When a (010)-oriented surface of Sc$_{2}$CoAs [Amm2] (thickness t = 10.7 Å) is calculated with r²SCAN, the avg. NN distance r$_{NN}$ is 2.583 Å, the film thickness (nucleus to nucleus) is 9.249 Å and the minimum interatomic distance is 2.435 Å.
When Fe$_{2}$Ir$_{4}$Pt$_{3}$ [C2/m] is calculated with HSE (remark: not the ground state), the density of states N(E) averaged over approximately E$_{F}$ ± 0.4 eV is 0.610 states/eV per atom, the spin polarization around the Fermi energy is -5.42 % and the largest atomic spin magnetic moment is 3.650 μ_B.
When a (10$\bar{1}$0)-oriented surface of La$_{3}$Pt$_{2}$NiIn$_{3}$ [P$\bar{6}$2m] (thickness t = 19.7 Å) is calculated with r²SCAN, the calculated energy band gap is 0.00 eV.
When a (110) film of PtAuGa2 (about 9 Å thick (on the ordered crystal's own axes), with Zn for the outermost Ga) is calculated with HSE, the calculated energy band gap is 0.00 eV.
When Cd at the In position in InGa$_{5}$P$_{6}$ [R3] (1 out of 4) is calculated with SOGGA (remark: doubtful: it includes the strain energy of another functional's geometry), the energy of substitution is 0.93 eV.
When BaMg$_{3}$Ga$_{2}$ [C2/m] is calculated with r²SCAN, the density of states N(E) averaged over approximately E$_{F}$ ± 0.4 eV is 0.435 states/eV per atom.
When Ta substituting for W in Ba2ZnWO6 [Fm-3m] (1 in 4) is calculated with GGA-PBEsol (remark: doubtful), the total spin moment m$_{s}$ of the cell is 0.998 μ_B.
We ran r²SCAN+rVV10 on Sc at the Ta position in 6H-Ba$_{4}$Ta$_{2}$O$_{9}$ [P6$_{3}$/m] (1 out of 4) and found that its energy of substitution is 4.91 eV.
We ran r²SCAN on Fe$_{2}$Pt$_{3}$ [Fdd2] and found that its lattice parameter a is 9.355 Å, its b is 13.03 Å and its lattice constant c is 4.749 Å.
When a nanosheet of Ge$_{3}$AsP$_{2}$ [C2/m] (2-layer) is calculated with DFT-LDA, the CBM effective mass is 0.28 m₀.
We ran r²SCAN on Pt at the Ti position (site 1 of 2) in BaTiO$_{3}$ [C222$_{1}$] (1 out of 6) and found that its energy of substitution is 8.31 eV.
We ran TM on spinel CdAl$_{2}$O$_{4}$ [Fd$\bar{3}$m] and found that its cell volume per atom is 10.6 Å³ per atom.